MgCdTeS (Cm, #8); r2SCAN; mean distance from Te to its 4 nearest neighbours: 2.787 Å; mean distance from S to its 4 nearest neighbours: 2.542 Å
copper selenate (C2/c, #15), neutral He_i center, calculated in a cell of 36 atoms; r2SCAN; largest shift of a host atom: 0.088 Å
tungsten dinitride (10-11) (P6_422, #181), d_slab = 15.8 Å; HISS; electron affinity: 4.72 eV
Ca3AgIn2 (P4/mmm, #123); PBEsol; formation energy: -0.43 eV/atom
Rb2MgMnF6 (P4/mmm, #123), neutral v_Rb center, 30-atom cell, chemical potentials of the pure elements; HSE06 (remark: not the ground state; doubtful: it includes the strain energy of another functional's geometry); formation energy: 4.27 eV
Cs2MnFeC6N6 (I4/mmm, #139), P_C center, 1/12 substitution; LDA (remark: doubtful: it includes the strain energy of another functional's geometry); substitution energy: 0.41 eV
RbCl2F (Cm); LDA (remark: doubtful: it includes the strain energy of another functional's geometry); formation energy: -1.55 eV/atom
Ga2SeS (R3m), sheet, 2 layers; PBE0@PBE (remark: doubtful); ionization energy: 6.25 eV
CaPd4Ga6 (P-6m2, #187); r2SCAN+rVV10; density of states within about 0.4 eV of the Fermi level: 0.334 states/eV per atom
MnCu2O5 (C2/m, #12), neutral Mn_Cu center (4-fold site), 32-atom cell, chemical potentials of the pure elements; HSE06 (remark: doubtful: it includes the strain energy of another functional's geometry); formation energy: -9.90 eV
In2Ga3Al2Sb7 (Imm2), neutral Al interstitial, 28-atom cell, from the pure elements; MACE-MPA-0+D3(BJ) (machine-learned potential); formation energy: 1.53 eV
Zr6RuSn2 (P-62m, #189), neutral v_Sn center, 27-atom cell, chemical potentials of the pure elements; PET-OMAD-S (machine-learned potential); formation energy: 3.46 eV
CsTiSeS2 (P-1); PBEsol; lowest optical phonon at the zone centre (negative if imaginary): 38.46 cm⁻¹
Ti3MoRh2 (P4/mmm, #123); PBEsol; formation energy: -0.61 eV/atom
EuHgPb (10-10) (P6_3mc, #186), d_slab = 12.9 Å; HSEsol; work function: 4.24 eV
Fr3Y2LuS6 (C2/m, #12); PET-MAD-S 1.6+D3(BJ) (machine-learned potential); volume: 29.2 Å³/atom